The recoil ejection of N from the surface of bare θ-TaN(0001), ending in Ta (single recoil event of 11.13 eV, N knocked outward at 0° to the surface normal, starting 1.47 Å below the highest atom, 6 N-Ta bonds to the substrate, 0.89 nm² supercell at 0 K) was studied in r²SCAN molecular dynamics, where its rise of the N (at 4.48 fs) equals 0.54 Å, its rise of the N (at 9.9 fs) equals 1.06 Å, its rise of the N (at 15.7 fs) equals 1.51 Å, its rise of the N (at 21.99 fs) equals 2.06 Å, its rise of the N (at 26.33 fs) equals 2.51 Å and its rise of the N (at 31.66 fs) equals 3.05 Å.